Simulation summary

Formula	Space group	Functional	Formation energy [eV/atom]	measured
Rb4NiPd3F12	R-3m	r2SCAN+U	-2.28	-
RbH2PO4	P21	r2SCAN meta-GGA	-1.95	RbH2PO4 (I-42d): formation enthalpy -1569.7 kJ/mol, or -2.0336 eV/atom (298 K)
AgZn2InTe4	I-42m	HSE06 hybrid DFT	-0.51	-
YPd2Ga2	I4/mmm	r2SCAN meta-GGA	-0.82	-
TlHgF3	Cmcm	r2SCAN meta-GGA	-1.73	-
ScV4C4	I4/m	DFT (PBEsol)	-0.64	-
Li2MnN2	I-4	r2SCAN+rVV10	-0.61	-
Ca2Pb	Pnma	r2SCAN+rVV10	-0.71	formation enthalpy -209.2 kJ/mol (orthorhombic, 298 K)